Simulation summary

Task: estimate the DFT (PBE) result for a Ti-for-Hf substitution (next to 4 N and 2 O) in monoclinic Hf5N5O2 in C2/m, #12 (site fraction 1/15).
Answer: lattice constant a 10.38 Å, b-axis length 3.068 Å, lattice parameter c 9.122 Å, ⟨d⟩ from the doped site to its 6 NNs 2.126 Å and lattice volume change on a per-atom basis -1.109 %

Q: What does MACE-MPA-0 (machine-learned potential) give for hexagonal TaMoC2 in P-6m2, #187 (remark: without LO-TO splitting)?
A: The highest phonon wavenumber at q = 0 (without LO–TO splitting) is 587 1/cm.

Q: What does DFT (PBEsol) give for the (100) surface of InSn in C2/m (10.8 Å film)?
A: The workfunction is 4.0 eV.

Task: estimate the DFT (PBEsol) result for the (110) surface plane of L10 iron platinum in P4/mmm, #123 (film 9.5 angstroms in thickness).
Answer: workfunction 5.0 eV

Q: What does DFT-LDA give for a neutral missing N atom (next to 3 Si) in rhombohedral ordered Ge1.5Si1.5N4 in R3, #146 (28-site supercell)?
A: The total magnetization of the cell is 0.999 μ_B and the largest atomic spin magnetic moment is 0.188 μ_B.

Task: estimate the r2SCAN meta-GGA result for the (101) surface plane of tetragonal Sc2BiO4Br in P4/mmm, #123 (film 10.8 angstroms in thickness).
Answer: E_vac − E_CBM 2.7 eV

Q: What does PBE+D3(BJ) give for a 2D slab of monoclinic PbCdI4 in P2/m, #10 (number of layers: 1)?
A: The E_vac − E_CBM is 3.8 eV.

Task: estimate the DFT (PBE) result for a Zn-for-In substitution in rhombohedral InBP2 in R3m, #160 (site fraction 1/7).
Answer: substitution energy -1.0 eV

Task: estimate the DFT (PBEsol) result for the (010) surface plane of orthorhombic TiNbO4 in Cmmm, #65 (film 6.8 angstroms in thickness).
Answer: mean density of states in a window of roughly ±0.2 eV centred on E_F 0.681 states/eV per atom

Task: estimate the PBE+D3 result for the (110) surface plane of NaCl-type silver monochloride (film 9.6 angstroms in thickness) (remark: doubtful: it includes the strain energy of another functional's geometry).
Answer: γ_surf 0.5 J m⁻²

Task: estimate the DFT (PBEsol) result for a Fe-for-W substitution (site 2 of 3) in orthorhombic ordered W0.75Mo0.25S2 in Pmm2, #25 (site fraction 1/6) (remark: doubtful: it includes the strain energy of another functional's geometry).
Answer: substitution energy 2.8 eV

Q: What does DFT-LDA give for the (001) surface plane of monoclinic Cu3Al2 in C2/m, #12 (film 10.3 angstroms in thickness) (remark: doubtful: it includes the strain energy of another functional's geometry)?
A: The γ_surf is 1.6 J m⁻².

Task: estimate the HSE06@PBE result for the (100) surface plane of theta-aluminum(III) oxide (film 5.8 angstroms in thickness).
Answer: calculated bandgap 6.0 eV
As measured, bulk Al2O3 (θ, C2/m) has a band gap of 7.4 eV.

Task: estimate the DFT (PBE) result for the (100) surface plane of tetragonal RbGaF4 in I-4m2, #119 (film 7.4 angstroms in thickness) (remark: doubtful: it includes the strain energy of another functional's geometry).
Answer: γ_surf 0.0 J m⁻²

Q: What does PBE+D3(BJ) give for a 2D slab of trigonal VS2 (vanadium(IV) sulfide) in P-3m1, #164 (4L)?
A: The workfunction is 5.5 eV.

Task: estimate the DFT-LDA result for the (11-20) surface plane of rhombohedral NaNCO in R3m, #160 (film 3.5 angstroms in thickness).
Answer: ionization potential 6.9 eV

Task: estimate the DFT (PBE) result for the (11-20) surface plane of rhombohedral CuAlTe2 (copper aluminium ditelluride) in R-3m, #166 (film 4.0 angstroms in thickness).
Answer: ionization potential 5.3 eV

Q: What does DFT (PBE) give for a F-for-O substitution in anatase-type zirconium(IV) oxide in I41/amd, #141 (25% F-doped)?
A: The calculated max. energy gap near E_F is 2.880 eV and the calculated gap between the highest occupied and lowest unoccupied levels is 0.000 eV.
Measurements on undoped ZrO2 (phase not stated) find a band gap of 5.8 eV (indirect).

Q: What does SevenNet-l3i5 (machine-learned potential) give for monoclinic Cd3HgTe2S2 in Cm, #8?
A: The aggregate shear-wave velocity V_S is 1.451 km/s and the Debye characteristic temperature from elastic data is 154.6 K.

Task: estimate the DFT (PBEsol) result for the (100) surface plane of tetragonal Ca3H2I4 in I4/mmm, #139 (film 17.9 angstroms in thickness).
Answer: E_vac − E_CBM 3.6 eV

Task: estimate the DFT (PBEsol) result for InGaAl2O6 in Cm.
Answer: calculated bandgap 2.6 eV

Q: What does r2SCAN+D3(BJ) give for a 2D slab of 1T-stannic sulfide (number of layers: 1)?
A: The cleavage energy is 0.3 J m⁻².

Q: What does DFT (PBEsol) give for Sc3Al2N5 in C2/m?
A: The volume is 10 Å^3/atom.

Q: What does DFT (PBE) give for the (11-20) surface plane of hexagonal Mn2SbBi in P-6m2, #187 (film 6.3 angstroms in thickness)?
A: The mean density of states in a window of roughly ±0.2 eV centred on E_F is 0.500 states/eV per atom, the spin polarisation near the Fermi level is -5.64 % and the largest atomic spin magnetic moment is 3.711 μ_B.